Dy2MnPdO6 (space group P21/c) was studied in r2SCANh, where its theoretical density equals 8.52 g/cm3.
Within r2SCAN meta-GGA, Fe13Ir3 (space group P4/mmm) is found to have a theoretical density of 10.85 g/cm3, a decomposition energy (negative if stable) of -3 meV per atom, an E_coh per atom of 5.26 eV atom⁻¹ and a DOS at EF of 0.42 per eV per atom.
Within r2SCAN meta-GGA, Zr3NiAs2 (space group Pnma) is found to have a theoretical density of 7.43 g/cm3, a decomposition energy (negative if stable) of 19 meV per atom, an E_coh per atom of 5.62 eV atom⁻¹ and a DOS at EF of 0.53 per eV per atom.
ZnTiNb2O8 (space group P2) was studied in r2SCAN+rVV10, where its theoretical density equals 5.40 g/cm3, its decomposition energy (negative if stable) equals 20 meV per atom and its E_coh per atom equals 6.43 eV atom⁻¹.
Nb2Ru5SiB2 (space group P4/mbm) was studied in r2SCAN meta-GGA, where its theoretical density equals 9.85 g/cm3, its decomposition energy (negative if stable) equals -128 meV per atom, its E_coh per atom equals 6.79 eV atom⁻¹ and its DOS at EF equals 0.33 per eV per atom.
Within r2SCAN+rVV10, CuPS (space group Pnma) is found to have a theoretical density of 4.10 g/cm3, a decomposition energy (negative if stable) of 3 meV per atom, an E_coh per atom of 3.88 eV atom⁻¹ and a DOS at EF of 0.05 per eV per atom.
Within r2SCAN+rVV10, Hf3TlC (space group Pm-3m) is found to have a theoretical density of 13.79 g/cm3, an E_coh per atom of 6.46 eV atom⁻¹ and a DOS at EF of 0.438 per eV per atom.
Within r2SCAN+rVV10, Ti5C4N (space group R-3m) is found to have a theoretical density of 5.03 g/cm3, a decomposition energy (negative if stable) of 8 meV per atom, an E_coh per atom of 7.26 eV atom⁻¹ and a DOS at EF of 0.20 per eV per atom.
Within r2SCAN+rVV10, double perovskite La2ZnPtO6 is found to have a theoretical density of 8.43 g/cm3, a decomposition energy (negative if stable) of -52 meV per atom and an E_coh per atom of 5.86 eV atom⁻¹.
Nd2(CN2)NCl (space group Cmmm) was studied in r2SCAN+rVV10, where its theoretical density equals 5.25 g/cm3 and its decomposition energy (negative if stable) equals -48 meV per atom.
TlScCr2O8 (space group P-3m1) was studied in r2SCAN+U, where its theoretical density equals 3.99 g/cm3 and its decomposition energy (negative if stable) equals -36 meV per atom.
Within r2SCAN meta-GGA, Cu4TeS3 (space group Pmn21) is found to have a theoretical density of 5.26 g/cm3, a decomposition energy (negative if stable) of 36 meV per atom, an E_coh per atom of 3.54 eV atom⁻¹ and a DOS at EF of 0.69 per eV per atom.